Simulation summary

PBEsol run on InGaScAlSe6 (Cm) (remark: doubtful: it includes the strain energy of another functional's geometry) finished: heat of formation = -0.79 eV/atom